## CH3C(C)C(C)CHCHCC adsorbed on Ru(0001)
rev-vdW-DF2 results
net Bader charge on the adsorbate: -1.62 e
work function change on adsorption (one adsorbate per 1.02 nm²): -0.75 eV
highest harmonic wavenumber of the adsorbate: 3059 cm-1

## SiCl2CH2CHCH2 on the silicon-terminated PtSi(011) surface, Miller index referred to axes b < a < c
rev-vdW-DF2 results
net Bader charge on the adsorbate: -1.07 e
work function change on adsorption (one adsorbate per 1.58 nm²): -0.43 eV
highest harmonic wavenumber of the adsorbate: 2978 cm-1

## octafluorocyclobutane adsorbed on bare α-quartz SiO2(0001), closed by siloxane bridges, molecular adsorption, coverage 0.70 nm⁻²
r2SCAN+rVV10 results
net Bader charge on the adsorbate: -0.02 e
vacuum level shift on adsorption: -0.01 eV

## Mo(CO)2 adsorbed on the Mo(321) surface precovered with 10.8 × 10^14 N atoms/cm², periodic surface cell of 1.11 square nanometres
rev-vdW-DF2 results
remark: the surface itself rearranges; the layer rearranges into a higher form than its reference, and a lower one may exist; the layer has a lower arrangement that the search missed; the search may have missed a lower arrangement of the layer
net Bader charge on the adsorbate: 0.24 e
work function change on adsorption: 0.23 eV
highest harmonic wavenumber of the adsorbate: 1989 cm-1

## SiH2N(C(CH3)(NCH3))(CH3) on Ni(111)
rev-vdW-DF2 results
net Bader charge on the adsorbate: 0.15 e
work function change on adsorption (one adsorbate per 0.85 nm²): -1.88 eV
highest harmonic wavenumber of the adsorbate: 3081 cm-1

## O2 on the monoclinic HfO2(-111) facet, hydroxylated with 2.3 terminal and 2.3 bridging OH per nm² and carrying 2.3 H2O per nm², molecular adsorption, coverage 0.76 nm⁻²
r2SCAN+rVV10 results
net Bader charge on the adsorbate: -0.02 e
vacuum level shift on adsorption: -0.10 eV
magnitude of the adsorbate's Hirshfeld spin moment: 1.95 μB

## chlorine adatom on a free-standing MoSe2 monolayer, at an adsorbate coverage of 0.66 per square nanometre
r2SCAN+rVV10 results
net Bader charge on the adsorbate: -0.39 e
vacuum level shift on adsorption: 0.48 eV
magnitude of the adsorbate's Hirshfeld spin moment: 0.44 μB

## W(C2H4)/W(110) adsorption system
rev-vdW-DF2 results
net Bader charge on the adsorbate: -0.77 e
work function change on adsorption (one adsorbate per 1.14 nm²): -0.76 eV
highest harmonic wavenumber of the adsorbate: 3002 cm-1